{"formula": "GdPtSn", "sg": "Pnma, No. 62", "xc": "r²SCAN", "stiffness matrix element C44 [GPa]": 53.5, "stiffness matrix element C55 [GPa]": 43.4, "stiffness matrix element C66 [GPa]": 43.1}